First-principles data

P63mc AlN(10-10) on I4/mmm Ca4P2O(110), fit 2 by r2SCAN+rVV10 with HSE06 band edges -> ΔEv (AlN relative to Ca4P2O) -2.44 eV, ΔEc (AlN relative to Ca4P2O) 1.17 eV
V on top of ZnTe(001) by r2SCAN -> specific interface energy γi 0.764 J m⁻²
Cs(111) [Im-3m] on top of MoS2(0001) [P6_3/mmc] by r2SCAN+rVV10 -> closest atomic contact across the interface 3.32 Å, interface dipole (ID) -2.62 eV
junction between Ge0.1875Si0.8125 and Sn0.0625Ge0.9375, pseudomorphic on Si0.75Ge0.25(001) by HSE06 with spin–orbit coupling -> ΔEc (Sn0.0625Ge0.9375 relative to Ge0.1875Si0.8125) 0.362 eV, ΔEv (Ge0.1875Si0.8125 relative to Sn0.0625Ge0.9375) -0.968 eV, calculated band gap Eg of Ge0.1875Si0.8125 1.01 eV, calculated band gap Eg of Sn0.0625Ge0.9375 0.401 eV